Computed values

| formula | space group | case | theory | remark | result |
|---|---|---|---|---|---|
| MnAu2Al | P63/mmc | neutral Al-on-Mn antisite, 32-atom cell | OFR2 | - | density of electronic states g(E) within roughly 0.4 eV on either side of the Fermi level 0.320 states/eV per atom; degree of spin polarisation around EF -17.92 %; total spin magnetic moment of the cell 30.8 μB; max. atomic spin moment ms 4.165 μB |
| tetragonal GaRh₅Mg₂B₂ | No. 127 | indium on the gallium site (In_Ga), 1 in 4 | HSE06 | - | density of electronic states g(E) within roughly 0.4 eV on either side of the Fermi level 0.216 states/eV per atom |
| cubic In₂La₆N | No. 225 | arsenic on the nitrogen site (As_N), 1 in 4 | r²SCAN | - | density of electronic states g(E) within roughly 0.4 eV on either side of the Fermi level 0.957 states/eV per atom |
| L10 AuCu | P4/mmm | Pt substituting for Au, 1 in 16 | HSE06 | - | density of electronic states g(E) within roughly 0.4 eV on either side of the Fermi level 0.215 states/eV per atom |
| MAX-phase GaV₂C | - | scandium on the gallium site (Sc_Ga), 1 in 8 | HISS | - | density of electronic states g(E) within roughly 0.4 eV on either side of the Fermi level 0.420 states/eV per atom |
| 1T-NbS₂ | - | carbon on the sulfur site (C_S), 2.78% C | r²SCAN | doubtful: the cells may differ in a second way, such as a distortion that only some of them made, so their differences needn't come from the stated change | density of electronic states g(E) within roughly 0.4 eV on either side of the Fermi level 0.454 states/eV per atom |
| orthorhombic InAu₂Cu₂Sb | No. 44 | - | PBEsol | - | density of electronic states g(E) within roughly 0.4 eV on either side of the Fermi level 0.285 states/eV per atom |
| triclinic ReZrSe₄ | No. 2 | - | r²SCAN | - | density of electronic states g(E) within roughly 0.4 eV on either side of the Fermi level 0.445 states/eV per atom |
| Cu3Au-type Cu₃Pt | - | rhenium on the platinum site (Re_Pt), 1 in 8 | PBEsol | - | density of electronic states g(E) within roughly 0.4 eV on either side of the Fermi level 0.556 states/eV per atom |
| SnPtGe | F-43m | As substituting for Ge, 1 in 8 | PBEsol | - | density of electronic states g(E) within roughly 0.4 eV on either side of the Fermi level 0.444 states/eV per atom |
| tetragonal CuCa₂N₂ | No. 139 | cadmium on the copper site (Cd_Cu), 1 in 9 | r2SCAN+SOC | - | density of electronic states g(E) within roughly 0.4 eV on either side of the Fermi level 0.566 states/eV per atom |
| rhombohedral Zr₂Al₄C₅ | No. 166 | - | MS2 | - | density of electronic states g(E) within roughly 0.4 eV on either side of the Fermi level 0.157 states/eV per atom |